DFT results

At the DFT (r2SCAN) level, an O atom (bonded to 1 In, 1 Ga and 1 Zn; 3.91 Å from the defect) at an O vacancy (charge +2; the missing O was bonded to 3 In; nearest metals In at 1.9 Å, In at 2.3 Å, In at 2.3 Å, Ga at 3.0 Å and Ga at 3.5 Å) in amorphous InGaZnO4 (cooled at 3 K/ps) (remark: not checked against measurements; a learned potential made the glass; without the cell's charged background, about 0.2 eV higher per unit of positive charge; with the core hole its sign may differ) shows an initial-state contribution to the O 1s binding energy shift from the average over O atoms in the defect-free film of -0.58 eV and an initial-state O 1s core-level binding energy shift relative to the same atom in the defect-free structure of -0.02 eV.